{"compound": "AcGaSi", "space_group": "#63", "system": "(110) surface plane", "method": "DFT-r2SCAN", "work function [eV]": 3.44}
{"compound": "BaRu4B4", "space_group": "#86", "system": "(110) surface plane", "method": "DFT-r2SCAN", "work function [eV]": 2.34}